First-principles data

formula  space group  system  theory  remark  result
V_O–2H complex near the o-Hf₀.₅Zr₀.₅O₂(100)/a-SiO₂ interface  -  1.8 Å into the orthorhombic Hf0.5Zr0.5O2 from interface 1  HISS  one site in one model; the defect moves or rebonds away from this site; the passivant doesn't stay bonded at the defect; not checked against measurements  passivation energy E_pass (H₂-molecule reference, negative = exothermic) at midgap Fermi level of orthorhombic Hf₀.₅Zr₀.₅O₂ -0.53 eV
cassiterite (SnO₂)  -  gallium–vacancy complex (Ga_Sn–Va_O), charge +2, spin 1/2, about Cs symmetry, nucleus: Sn with 6 O at 2.04 to 2.10 Å, 4.85 Å from the atom with the most spin, mean of 2 alike  r2SCAN on HSE06 geometries  the isotropic part lacks core polarization  isotropic component of the tin-119 hyperfine tensor 20.4 MHz; ¹¹⁹Sn dipolar hyperfine coupling T (A∥ = a_iso + 2T) -0.48 MHz
excess Al atom in non-crystalline GeSe₂  -  charge +1, mean over cells' lowest sites  r²SCAN  a learned potential made the glass; the guest binds to a flaw of the glass in some cells  Al Bader charge 2.23 e; total magnetization 0.0 μ_B
gas-phase dissociative ionization e⁻ + SbCl2(OSiMe3) → SbCl2⁺ + OSiMe3 + 2 e⁻  -  -  ωB97M-V//ωB97X-D3(BJ)  not checked against measurements  thermochemical reaction threshold ΔE(0 K) 12.17 eV
amorphous HfO₂ slab, bare before O was replaced by 2 F at 7.5 per nm²  -  recoil ejection of HfF from the surface, kick along the outward normal to the group HfF as a whole, which has 6 Hf-F bonds to the surface and whose Hf lies 1.82 Å below the highest atom, 1.19 nm² cell at 0 K  PBEsol on r2SCAN geometries  not checked against measurements; a learned potential made the glass  frozen-fragment dissociation energy for loss of neutral HfF 21.75 eV
dissociation of adsorbed Al(N(CH₃)₂)F into adsorbed AlF and N(CH₃)₂ on Al-terminated Ni₂Al₃(10-11)  -  -  RPBE//rev-vdW-DF2  this method puts whole depositions too far uphill  reaction energy with each species adsorbed separately -0.43 eV
Nb(NH₂)F₄ + NH₃ → Nb(NH₂)₂F₃ + HF (gas-phase protonolysis)  -  -  ωB97X-D3(BJ)  -  activation entropy ΔS‡ at 298 K and 1 bar for the singlet pathway from isolated reactants -143.0 J/(mol K); ZPE contribution to ΔH‡ relative to the separated reactants on the singlet surface 3.1 kJ mol⁻¹
short-circuited RuO₂(100)/Hf₀.₅Zr₀.₅O₂(001)/RuO₂(100) capacitor with a polar Pca2_1 film and O-terminated electrodes  -  8 cation planes thick, ordered alloy, rutile RuO2 strained to fit the film, abrupt single-domain model, polarization counted from cubic fluorite, with 1 O removed for each outermost cation at its top interface, polarized toward the top interface  RPBE on r2SCAN+rVV10 geometries  not checked against measurements; an electrode reconstructed; sensitive to spin in the reference capacitor; the reference film became distorted at an interface  change in electron barrier height at the top interface relative to the stoichiometric interface 0.25 eV
wurtzite AlN  P6₃mc, hexagonal  oxygen–oxygen complex (O_N–O_N), charge -1, spin 1/2, about C1 symmetry, nucleus: Al with 3 N at 1.94 to 1.98 Å and 1 Al at 2.54 Å, 3.0 Å from the atom with the most spin  DD-PBE0 on HSE06 geometries  this charge is never the stable one; the isotropic part lacks core polarization  ²⁷Al isotropic hyperfine coupling constant -69.8 MHz; axial part b of the aluminum-27 hyperfine interaction (A∥ = A_iso + 2b) 12.4 MHz
monolayer of MoS2, then modified (S replaced by 2 O: 11.5 per nm²)  -  recoil ejection of MoO4 from the surface, kick along the outward normal to the group MoO4 as a whole with ligands that it shared with its neighbours, which has 2 Mo-O and 3 O-Mo bonds to the surface and whose Mo lies 1.85 Å below the highest atom, 1.40 nm² cell at 0 K  r2SCAN molecular dynamics  not checked against measurements; it passes close to another atom; the threshold for a recoil of one of its atoms alone could be quite different  ejection threshold energy, Mo leaving as MoO₃ 23.4 eV
rupture of the Si–N linkage upon HF₂⁻ attack on Si(OH)₃–NHSi(NH₂)₃ (a molecular model of silicon nitride) in aqueous media  -  3 further explicit waters, etchant at 1 mol/L, associative path  ωB97M-V/SMD//B3LYP-D4  this method missed its lab check  relative electronic energy of the pre-reactive complex (separated reactants set to zero) -80.1 kJ mol⁻¹; relative electronic energy of TS1 (Si–F bond forming, separated reactants = 0) -27.1 kJ mol⁻¹; E_elec rel. to isolated reactants (INT, adduct) -84.7 kJ mol⁻¹; E_elec(PC) rel. to isolated reactants -101.7 kJ mol⁻¹
amorphous InGaZnO4  -  reaction Zn-O + CH3OH → Zn-OCH3 + H-O of one molecule with one Zn-O bond, at one 1.99 Å bond picked for a low product, with the attacked Zn bonded to 5 O, and the leaving O to 1 Ga, 2 Zn and 1 In at angles of 88°, 104° and 137° to the bond, in the product  r2SCAN+rVV10  a learned potential made the glass; other bonds change too; the molecule splits at another bond first; the attacked bond doesn't fully break  distance between the attacked Zn and the leaving O 2.03 Å; distance between the attacked Zn and the O of the molecule 2.17 Å; distance between the O of the molecule and the transferred H 4.13 Å; d(O_leaving–H_transferred) 1.00 Å